DFT results

ThNAt (#129) by r2SCAN+D3(BJ) → ΔE_f -2.07 eV atom⁻¹
Zr2Sn2S7Se (Pm), sheet, 1 layer by HSE06+D3 → VBM depth below vacuum 7.14 eV
Ir3ZnGa2(110) slab (#123), 6.4 Å thick film by TM → density of states within about 0.2 eV of the Fermi energy 0.585 states/eV per atom
Zr4C3P(11-20) slab (#166), 5.1 Å thick film by PBEsol → density of states within about 0.2 eV of the Fermi energy 0.508 states/eV per atom
FePt4Zn(110) slab (#123), 7.7 Å thick film by MACE-MPA-0 (machine-learned potential) → surface energy per unit area 1.88 J m⁻²
La3CuO6(110) slab (#10), 12.6 Å thick film by PBEsol → VBM depth below vacuum 5.22 eV
SrZn2Sn2 (#11) by HSE06 (remark: doubtful: it includes the strain energy of another functional's geometry) → ΔE_f -0.38 eV atom⁻¹
Ru2Al3(110) slab (#139), 6.5 Å thick film by PBEsol → computed bandgap energy 0.00 eV